HSE gives Mo_{Ge} in tetragonal GeO2 (total magnetization (μB): 0 for q = +2, 1 for q = +1) (remark: such values missed their lab check) a reorganization energy in charge state +2, from the optimized geometry of charge state +1 of 0.86 eV, a mean number of phonons emitted (Huang–Rhys factor) on relaxing in charge state +2 from the charge +1 geometry of 19, an effective vibrational quantum ħΩ at charge +2 along the generalized coordinate Q between charge states +2 and +1 of 34 meV, a reorganization energy in charge state +1, from the optimized geometry of charge state +2 of 1.05 eV, a mean number of phonons emitted (Huang–Rhys factor) on relaxing in charge state +1 from the charge +2 geometry of 24 and an effective vibrational quantum ħΩ at charge +1 along the generalized coordinate Q between charge states +2 and +1 of 36 meV.

r²SCAN gives Au on Si's site next to N on Si's site in diamond cubic Si (Fd-3m) (net spin 2 μB at charge 0 and 1 μB at charge -1) (remark: the spin is unsure; such values missed their lab check) a reorganization energy in charge state 0, from the optimized geometry of charge state -1 of 0.14 eV, a mean number of phonons emitted (Huang–Rhys factor) on relaxing in charge state 0 from the charge -1 geometry of 8.8, an effective vibrational quantum ħΩ at charge 0 along the generalized coordinate Q between charge states 0 and -1 of 16 meV, an effective vibrational quantum ħΩ at charge -1 along the generalized coordinate Q between charge states 0 and -1 of 15 meV and a luminescence band width at 0 K for capture of a hole by the defect with charge -1 of 0.11 eV.

HSE gives Zr on Hf's site next to Zr on Hf's site in monoclinic HfO2 (P21/c) (net spin 0 μB at charge 0 and 1 μB at charge -1) (remark: such values missed their lab check) a reorganization energy in charge state 0, from the optimized geometry of charge state -1 of 0.92 eV, a mean number of phonons emitted (Huang–Rhys factor) on relaxing in charge state 0 from the charge -1 geometry of 20, an effective vibrational quantum ħΩ at charge 0 along the generalized coordinate Q between charge states 0 and -1 of 37 meV and an effective vibrational quantum ħΩ at charge -1 along the generalized coordinate Q between charge states 0 and -1 of 34 meV.

HSE gives Ga_{Si} in 4H-SiC (at a hexagonal (h) Si lattice site, total spin moment 1 μB in the 0 charge state and 0 μB in the -1 charge state) (remark: from an extrapolated curve; such values missed their lab check) a reorganization energy in charge state 0, from the optimized geometry of charge state -1 of 0.18 eV and a mean number of phonons emitted (Huang–Rhys factor) on relaxing in charge state 0 from the charge -1 geometry of 2.9.

DD-r2SCAN gives the S_{O}–Zr_{Si} complex in α-quartz SiO2 (P3_221, No. 154) (total magnetization (μB): 1 for q = -1, 0 for q = -2) (remark: it has rearranged away from the named sites; a lower electronic state was found; such values missed their lab check) a reorganization energy in charge state -1, from the optimized geometry of charge state -2 of 2.60 eV and a reorganization energy in charge state -2, from the optimized geometry of charge state -1 of 2.43 eV.

r²SCAN predicts that the P_{Si}–P_{Si} complex in beta-Si3N4 (total magnetic moment 1 μB for q = +1 and 0 μB for q = 0, metastable configuration at q = +1) (remark: it has rearranged away from the named sites; one charge is never the lowest (negative U); such values missed their lab check) has a reorganization energy in charge state +1, from the optimized geometry of charge state 0 of 1.15 eV, a mean number of phonons emitted (Huang–Rhys factor) on relaxing in charge state +1 from the charge 0 geometry of 24, an effective vibrational quantum ħΩ at charge +1 along the generalized coordinate Q between charge states +1 and 0 of 42 meV, a reorganization energy in charge state 0, from the optimized geometry of charge state +1 of 1.50 eV, a mean number of phonons emitted (Huang–Rhys factor) on relaxing in charge state 0 from the charge +1 geometry of 28 and an effective vibrational quantum ħΩ at charge 0 along the generalized coordinate Q between charge states +1 and 0 of 49 meV.

HSE gives Ag_{Hf} in ZrHfO4 (Pc, No. 7) (total magnetization (μB): 1 for q = -2, 0 for q = -3) (remark: such values missed their lab check) a reorganization energy in charge state -2, from the optimized geometry of charge state -3 of 1.04 eV, a mean number of phonons emitted (Huang–Rhys factor) on relaxing in charge state -2 from the charge -3 geometry of 21, an effective vibrational quantum ħΩ at charge -2 along the generalized coordinate Q between charge states -2 and -3 of 42 meV, a reorganization energy in charge state -3, from the optimized geometry of charge state -2 of 1.10 eV, a mean number of phonons emitted (Huang–Rhys factor) on relaxing in charge state -3 from the charge -2 geometry of 24 and an effective vibrational quantum ħΩ at charge -3 along the generalized coordinate Q between charge states -2 and -3 of 39 meV.

r²SCAN gives Hf on Al's site next to interstitial H in α-Al2O3 (R-3c) (net spin 0 μB at charge 0 and 1 μB at charge -1) (remark: from an extrapolated curve; such values missed their lab check) a reorganization energy in charge state -1, from the optimized geometry of charge state 0 of 1.08 eV and a mean number of phonons emitted (Huang–Rhys factor) on relaxing in charge state -1 from the charge 0 geometry of 15.

HISS predicts that Ge_{Zn} in zinc-blende ZnTe (total magnetization (μB): 1 for q = +1, 0 for q = 0) (remark: such values missed their lab check) has a reorganization energy in charge state +1, from the optimized geometry of charge state 0 of 0.27 eV, a mean number of phonons emitted (Huang–Rhys factor) on relaxing in charge state +1 from the charge 0 geometry of 18, an effective vibrational quantum ħΩ at charge +1 along the generalized coordinate Q between charge states +1 and 0 of 14 meV, a reorganization energy in charge state 0, from the optimized geometry of charge state +1 of 0.30 eV, a mean number of phonons emitted (Huang–Rhys factor) on relaxing in charge state 0 from the charge +1 geometry of 20 and an effective vibrational quantum ħΩ at charge 0 along the generalized coordinate Q between charge states +1 and 0 of 15 meV.

HSE predicts that C_{O} in monoclinic ZrO2 (on O bonded to 3 Zr at 2.09 Å on average, magnetization 1 μB per cell at charge +3 and 2 μB per cell at charge +2) (remark: it has rearranged away from the named sites; one charge is never the lowest (negative U); the spin is unsure; from an extrapolated curve; such values missed their lab check) has a reorganization energy in charge state +2, from the optimized geometry of charge state +3 of 3.44 eV.

HSE predicts that Pb_{Ga} in β-Ga2O3 (on Ga bonded to 6 O at 2.00 Å on average, magnetization 0 μB per cell at charge +1 and 1 μB per cell at charge 0) (remark: one charge is never the lowest (negative U); such values missed their lab check) has a reorganization energy in charge state +1, from the optimized geometry of charge state 0 of 1.25 eV, a mean number of phonons emitted (Huang–Rhys factor) on relaxing in charge state +1 from the charge 0 geometry of 28, an effective vibrational quantum ħΩ at charge +1 along the generalized coordinate Q between charge states +1 and 0 of 40 meV and an effective vibrational quantum ħΩ at charge 0 along the generalized coordinate Q between charge states +1 and 0 of 35 meV.

HSE predicts that P_{O} in wurtzite ZnO (P6_3mc, No. 186) (total magnetic moment 0 μB for q = +5 and 1 μB for q = +4, metastable configuration at q = +5) (remark: it has rearranged away from the named sites; the same atoms are lower as another defect; one charge is never the lowest (negative U); an unsure charge correction; such values missed their lab check) has a reorganization energy in charge state +5, from the optimized geometry of charge state +4 of 1.24 eV, a mean number of phonons emitted (Huang–Rhys factor) on relaxing in charge state +5 from the charge +4 geometry of 71, an effective vibrational quantum ħΩ at charge +5 along the generalized coordinate Q between charge states +5 and +4 of 15 meV and an effective vibrational quantum ħΩ at charge +4 along the generalized coordinate Q between charge states +5 and +4 of 17 meV.